With r2SCAN, we obtain for Mg7In2 (space group P-31m) a density of states within about 0.4 eV of the Fermi level of 0.371 states/eV per atom.

With PBEsol, we obtain for the Sb_Ti defect in D022 TiAl3 (20% Sb doping) a density of states within about 0.4 eV of the Fermi level of 0.413 states/eV per atom.

Calculations on the Va_As^0 defect (site 1 of 2) in GaAl2N2As (space group P1) (supercell of 24 atoms) with r2SCAN yield a density of states within about 0.4 eV of the Fermi level of 0.117 states/eV per atom.

Calculations on La6Pd9Au3Si2Sb10 (space group P1) (middle dopant pair) with r2SCAN yield a density of states within about 0.4 eV of the Fermi level of 0.345 states/eV per atom.

Calculations on V2W2BC3 (space group Cm) with PBEsol yield a density of states within about 0.4 eV of the Fermi level of 0.500 states/eV per atom.

Calculations on Ga substituting for Al (next to 6 Rh and 2 Ru) in RuRh5Al6 (space group Immm) (1 in 12) with r²SCAN+SOC yield a density of states within about 0.4 eV of the Fermi level of 0.167 states/eV per atom.

Calculations on the Al_Ni^0 defect in Ni2ZnAl2 (space group P4/mbm) (supercell of 30 atoms) with HSE06 yield a density of states within about 0.4 eV of the Fermi level of 0.186 states/eV per atom.

Calculations on La2PtPdP2 (space group Amm2) with TM yield a density of states within about 0.4 eV of the Fermi level of 0.436 states/eV per atom.

With HSE06, we obtain for Ni5InSn2 (space group Cmmm) a density of states within about 0.4 eV of the Fermi level of 0.396 states/eV per atom and an energy of mixing from Ni5In3 and Ni5Sn3 in the Cmmm structure of -1.549 meV/atom.

With PBEsol, we obtain for the W_Ti defect (site 2 of 2) in Ti3NbGe8 (space group C222) (1/6 substitution) a density of states within about 0.4 eV of the Fermi level of 0.390 states/eV per atom.

With optB88-vdW, we obtain for Sn substituting for Ga in Sc3RuGa2Al3 (space group P31m) (1 in 6) a density of states within about 0.4 eV of the Fermi level of 0.512 states/eV per atom.

Calculations on the Va_Y^0 defect in YMo2Si2C (space group P4/mmm) (supercell of 48 atoms) with HSE12s yield a density of states within about 0.4 eV of the Fermi level of 0.337 states/eV per atom.

With r2SCAN, we obtain for the Va_Sn^0 defect in Sc2Zn2Sn (space group P4/mbm) (supercell of 30 atoms) a density of states within about 0.4 eV of the Fermi level of 0.535 states/eV per atom.

Calculations on ordered Zr2Al0.25In0.75 (space group Imm2) with N12 yield a density of states within about 0.4 eV of the Fermi level of 1.004 states/eV per atom and an energy of mixing from Zr2In and Zr2Al in the P63/mmc structure of 3.244 meV/atom.

Calculations on N substituting for O (next to 2 Bi) in BaBi4O6Br2 (space group I4/mmm) (1 in 12) with rVV10 yield a density of states within about 0.4 eV of the Fermi level of 0.232 states/eV per atom.

Calculations on ZrCuGeAs (space group P4/nmm) with HSE06 yield a density of states within about 0.4 eV of the Fermi level of 0.138 states/eV per atom.